{"compound": "Zn5TeSe4", "space_group": "R3m", "method": "r2SCAN+rVV10", "volumetric mass density [g/cm^3]": 5.44, "energy relative to competing phases [meV per atom]": 19, "E_coh per atom [eV/atom]": 2.92}
{"compound": "KCu4Sn2", "space_group": "R-3m", "system": "(0001) surface", "method": "RPBE", "adsorption energy of atomic oxygen at the GGA-RPBE level [eV]": 0.19}